DFT results

Calculations on Zn2Mg5Ca (Immm) with DFT-PBEsol yield a B0 of 36 GPa.
Calculations on the C_N defect (next to 1 Li, 1 Nb and 4 Sc) in NbSc2LiN4 (Fmm2) (1 out of 16) with DFT-HSE06 yield a calculated energy gap between occupied and unoccupied states of 0.000 eV.
With DFT-r2SCAN, we obtain for Ba2Li4As3P (Amm2) a hole effective mass (harmonic mean over directions) of 0.418 mₑ, a GH of 37.35 GPa, a Hill Young's modulus EH of 86.58 GPa, a maximum zone-centre vibrational frequency of the computational cell of 386.9 cm^-1, an alloy formation enthalpy from the I4/mmm parent compounds Li2BaAs2 and Li2BaP2 of 4.398 meV atom⁻¹ and a Poisson's ratio (Hill) of 0.159.
Calculations on InPtMg2Sr (I4mm) with DFT-PBEsol yield a density of electronic states g(E) within roughly 0.2 eV on either side of the Fermi level of 0.532 states/eV per atom.
With DFT-r2SCAN, we obtain for the (001) surface of PdIn4 (P4/nbm) (11.6 Å film) a workfunction of 3.75 eV.
With r2SCAN+SOC, we obtain for In2Hf6N(0001) (P-3m1) (5.1 Å thick film) a density of electronic states g(E) within roughly 0.2 eV on either side of the Fermi level of 1.080 states/eV per atom.
Calculations on SnCdRb2Cl6 (R-3) with DFT-r2SCAN yield a hole effective mass (harmonic mean over directions) of 0.757 mₑ.
Calculations on the Sc_Ti defect (site 1 of 2) in Ti2NbTa3C6 (P3m1) (1 out of 8) with DFT-PBEsol yield a density of electronic states g(E) within roughly 0.4 eV on either side of the Fermi level of 0.310 states/eV per atom.